Calculated properties

* wurtzite ZnO (space group P63mc), interstitial N, net spin 1 μB at charge +2 and 2 μB at charge +1, in a metastable form at charge +2: DD-r²SCAN + one-dimensional multiphonon theory with HSE06 coupling (remark: one charge is never the lowest (negative U); from an extrapolated curve; other routes probably dominate; such values missed their lab check badly, and real capture can be far faster) direct non-radiative multiphonon capture cross-section for electrons at 300 K, defect initially in charge state +2 1.6e-20 cm²
* 4H-SiC (space group P63mc), Pd on Si's site, on the hexagonal site of Si, net spin 3 μB at charge -1 and 2 μB at charge -2: HISS + one-dimensional multiphonon theory with HSE06 coupling (remark: from an extrapolated curve; such values missed their lab check badly, and real capture can be far faster) direct non-radiative multiphonon capture cross-section for electrons at 300 K, defect initially in charge state -1 1.4e-18 cm²